According to r2SCAN on r2SCAN+rVV10 geometries, a freestanding Hf₀.₅Zr₀.₅O₂ membrane with (001) faces and 6 cation layers, derived from the monoclinic P21/c polymorph (interleaved Hf and Zr planes, top and bottom surfaces each with 2 HF adsorbed per 27 Å² cell) (remark: not checked against measurements; sensitive to the arrangement of H) has an absolute difference in E_vac between the top and bottom surfaces of 0.47 eV.